First-principles data

With PBEsol on HSE06 geometries, we obtain for a vacancy–F defect pair (V<sub>O</sub>–F<sub>O</sub>) in m-hafnia (charge -2, spin 1/2, on the O site with 4 Hf at a mean 2.20 Å and the O site with 3 Hf at a mean 2.08 Å, about C1 symmetry, nucleus: O with 4 Hf at 2.08 to 2.26 Å, 2.13 Å from the atom with the most spin) an isotropic ¹⁷O hyperfine coupling a of -2.98 MHz, an axial ¹⁷O hyperfine coupling b (A∥ = a + 2b) of -4.48 MHz, a quadrupole coupling eQVzz/h of ¹⁷O of -1.06 MHz and a net spin on the atom (in its Voronoi cell) of 0.064 electrons.

With r²SCAN on HSE06 geometries, we obtain for Zn on Ga's site next to Zn on Ga's site in InGaZnO4 (P2/m) (Ga and Zn ordered in rows, charge +1, spin 3/2, about Cs symmetry, nucleus: O with 3 Zn at 2.00 to 2.01 Å, with the most spin) (remark: in a test radical the isotropic part was over 25% off the all-electron value) an isotropic ¹⁷O hyperfine coupling a of -30.2 MHz and an axial ¹⁷O hyperfine coupling b (A∥ = a + 2b) of -32.6 MHz.

With PBEsol on HSE06 geometries, we obtain for a Cu-on-Al substitution (Cu<sub>Al</sub>) in α-aluminum oxide (charge -1, spin 1/2, about C1 symmetry, nucleus: O with 3 Al at 1.80 to 1.91 Å and 1 Cu at 2.16 Å, 2.16 Å from the atom with the most spin) an isotropic ¹⁷O hyperfine coupling a of -8.21 MHz, an axial ¹⁷O hyperfine coupling b (A∥ = a + 2b) of -6.05 MHz, a quadrupole coupling eQVzz/h of ¹⁷O of 2.13 MHz and a net spin on the atom (in its Voronoi cell) of 0.032 electrons.

Calculations on a vacancy–Ga defect pair (V<sub>Zn</sub>–Ga<sub>Zn</sub>) in zinc oxide (ZnO) (charge 0, spin 1/2, about C1 symmetry, nucleus: O with 4 Zn at 1.96 to 1.99 Å, 3.01 Å from the atom with the most spin, the higher in isotropic coupling's size of 2 such) with PBEsol on HSE06 geometries yield an isotropic ¹⁷O hyperfine coupling a of -1.36 MHz, an axial ¹⁷O hyperfine coupling b (A∥ = a + 2b) of -6.67 MHz, a quadrupole coupling eQVzz/h of ¹⁷O of -0.56 MHz and a net spin on the atom (in its Voronoi cell) of 0.039 electrons.

Calculations on C on O's site in HfZrO4 (Pc) (polar orthorhombic phase, Hf and Zr in alternate (001) planes, charge +1, spin 1/2, on the O site with 2 Hf and 2 Zr at a mean 2.19 Å, about C1 symmetry, nucleus: O with 1 C at 1.43 Å, 2 Zr at 2.14 to 2.17 Å and 2 Hf at 2.72 to 2.75 Å, 1.43 Å from the atom with the most spin) with PBEsol on HSE06 geometries (remark: this charge is never the stable one) yield an isotropic ¹⁷O hyperfine coupling a of -5.43 MHz, an axial ¹⁷O hyperfine coupling b (A∥ = a + 2b) of -18.9 MHz, a quadrupole coupling eQVzz/h of ¹⁷O of -7.16 MHz and a net spin on the atom (in its Voronoi cell) of 0.114 electrons.

With HSE06, we obtain for a C–B defect pair (C<sub>Si</sub>–B<sub>Si</sub>) in alpha-quartz silica (charge 0, spin 1/2, about C1 symmetry, nucleus: O with 1 Si at 1.66 Å, with the most spin) an isotropic ¹⁷O hyperfine coupling a of -37.3 MHz, an axial ¹⁷O hyperfine coupling b (A∥ = a + 2b) of -136 MHz, a quadrupole coupling eQVzz/h of ¹⁷O of -16.0 MHz, a field-gradient asymmetry η of 0.48, a net spin on the atom (in its Voronoi cell) of 0.937 electrons and a net s spin on the atom (in its PAW sphere) of 0.012 electrons.

With HSE06, we obtain for a La-on-Zr substitution (La<sub>Zr</sub>) in monoclinic zirconium dioxide (charge 0, spin 1/2, about C1 symmetry, nucleus: O with 2 Zr at 2.05 to 2.12 Å, 1 O at 2.10 Å and 1 La at 2.37 Å, with the most spin) (remark: a lower, rearranged state exists) an isotropic ¹⁷O hyperfine coupling a of -56.7 MHz, an axial ¹⁷O hyperfine coupling b (A∥ = a + 2b) of -80.6 MHz, a quadrupole coupling eQVzz/h of ¹⁷O of -8.20 MHz, a field-gradient asymmetry η of 0.29, a net spin on the atom (in its Voronoi cell) of 0.490 electrons and a net s spin on the atom (in its PAW sphere) of 0.010 electrons.

With DD-PBE0 on HSE06 geometries, we obtain for F on O's site in HfSiO4 (I41/amd) (charge 0, spin 1/2, about Cs symmetry, nucleus: O with 1 Si at 1.62 Å and 2 Hf at 2.10 to 2.30 Å, 1.62 Å from the atom with the most spin, mean of 2 alike) (remark: this charge is never the stable one) an isotropic ¹⁷O hyperfine coupling a of -39.0 MHz, an axial ¹⁷O hyperfine coupling b (A∥ = a + 2b) of -8.48 MHz and a net spin on the atom (in its Voronoi cell) of 0.052 electrons.